Calculated properties

Task: estimate the SG4 result for AgAuZr<sub>4</sub> in P4/mmm.
Answer: density of states within about 0.2 eV of the Fermi level 0.568 states/eV per atom

Task: estimate the rVV10 result for a 2D form of BiSb<sub>5</sub>SeTe<sub>8</sub> in Cm (1-layer-thick film).
Answer: electron effective mass 0.10 m_e

Task: estimate the PBEsol result for the (311) surface of CaTl3 in Pm-3m (5.7 Å film).
Answer: work function 3.43 eV

Q: What does r2SCAN give for the (010) face of ordered In<sub>0.6</sub>Al<sub>0.4</sub>As<sub>0.8</sub>Sb<sub>0.2</sub> in Imm2 (8.5 Å thick film)?
A: The ionization potential is 4.92 eV.